Calculations on TiNiC₂ (P4/nmm) with r2SCAN meta-GGA yield a density of states within about 0.2 eV of the Fermi level of 0.400 states/eV per atom.
With MACE-MPA-0 (machine-learned potential), we obtain for In₆AlP₃As₄ (R3m) a volume of 21.7 Å³ per atom.
With HSE06 hybrid DFT, we obtain for ordered GeSe₀.₂₅Te₀.₇₅ (Pm) (at 2 gigapascals) a longest distance from Ge to its first shell of neighbours of 3.313 Å and a change in volume of -5.088 %.
With rigid-ion Morse (force field), we obtain for MgNi2O3 (C2/m) a transverse speed of sound in a polycrystal of 4.427 km/s and an elastic Debye temperature of 695.8 K.
Calculations on MoPd₂ (I4/mmm) with r2SCAN meta-GGA yield a density of states within about 0.4 eV of the Fermi level of 0.728 states/eV per atom.
With r2SCAN meta-GGA, we obtain for Pd₂MnGa (Fm3̄m) a volume of 14.6 Å³ per atom.
Calculations on LaRuMnSi₂ (C2) with MACE-MPA-0 (machine-learned potential) yield a transverse speed of sound in a polycrystal of 2.929 km/s and an elastic Debye temperature of 371.6 K.
With GW (G0W0@HSE06), we obtain for Zn₃InAlTe₆ (R3) a calculated band gap of 2.35 eV.
With DFT (PBEsol), we obtain for KAuCl4 (P21/c) (+1.6% uniaxial strain along [010]) an electron effective mass of 0.89 electron masses.
With r2SCAN meta-GGA, we obtain for ordered In₀.₇₅Ga₀.₂₅As (R3̄m) a volume of 22.0 Å³ per atom.
Calculations on IrNi₃Cu₂ (P3̄m1) with DFT (PBEsol) yield an elastic constant C13 of 136.6 GPa, an elastic constant C33 of 392.1 GPa, an elastic constant C44 of 76.43 GPa, a largest spin moment on one atom of 0.358 μB, a Poisson's ratio (Hill average) of 0.319 and a longitudinal speed of sound in a polycrystal of 5.407 km/s.
Calculations on Ga₂B₄AsSb₅ (Pmm2) with r2SCAN meta-GGA yield an elastic Debye temperature of 398.2 K.
With MS-B86bl, we obtain for Y₃ZrRh₄ (P4/mmm) (remark: doubtful: it includes the strain energy of another functional's geometry) a formation energy of -0.82 eV per atom.
With r²SCAN+D4, we obtain for C₁₄H₁₂N₂Se₄ (P1̄) (at 2 gigapascals) a volume of 10.6 Å³ per atom.
With BEEF-vdW, we obtain for MnIn₂Al₆ (P6̄2c) a volume of 18.4 Å³ per atom.
Calculations on IrPtPd₄Au₂ (I4/mmm) with vdW-DF-cx (remark: doubtful: the average over energy may be far from the value at the Fermi level itself, and can even change the other way) yield a density of states within about 0.2 eV of the Fermi level of 1.317 states/eV per atom.
With DFT (PBEsol), we obtain for AlNiO3 (R3c) (on the lattice of TiNiO3) a density of states within about 0.2 eV of the Fermi level of 0.252 states/eV per atom, a spin polarisation near the Fermi level of 85.71 %, a shear modulus (Hill average) of 76.31 GPa, a Young's modulus (Hill average) of 192.0 GPa, an elastic constant C11 of 249.6 GPa and an elastic constant C12 of 94.21 GPa.
With DFT (PBEsol), we obtain for NaCa₂BiO₅ (Immm) (remark: doubtful: two programs disagree under PBEsol) a calculated band gap of 1.21 eV.
With r2SCAN meta-GGA, we obtain for SrAg2Sn3 (P6/mmm) (on the lattice of SrAg2Al3) a bulk modulus of 168 GPa.
Calculations on NaLiZnS₂ (P3m1) with WC yield an electron effective mass of 0.20 electron masses.
With MS0, we obtain for MgSc4Co5 (P4/mmm) (on the lattice of MgV4Co5) (remark: doubtful) a density of states within about 0.2 eV of the Fermi level of 0.255 states/eV per atom.
Calculations on AgBSi₄N₄ (P4̄3m) with r2SCAN meta-GGA yield a calculated smallest direct gap of 1.308 eV.
Calculations on Ru3Pt2Ag (Cm) (-1% biaxial strain in the (001) plane) with r2SCAN meta-GGA yield a density of states within about 0.2 eV of the Fermi level of 1.042 states/eV per atom, an energy relative to the unstrained cell of 4.703 meV/atom and a mean in-plane stress, positive in tension of -5.241 GPa.
With PET-OMat-S (machine-learned potential), we obtain for Cr₅Co (Cmmm) a formation energy of 0.09 eV per atom.